{"formula": "Cu₂HgCl₄", "sg": "I4̄2m, No. 121", "xc": "GFN1-xTB (tight binding)", "remark": "doubtful: it relaxed to a cell whose proportions differ from the given one's by over 8%; without LO-TO splitting", "highest zone-center phonon [cm-1]": 246}
{"formula": "LiScN₂F₂", "sg": "P2₁/c, No. 14", "xc": "PET-MAD-S 1.6 (machine-learned potential)", "remark": "without LO-TO splitting", "highest zone-center phonon [cm-1]": 1584}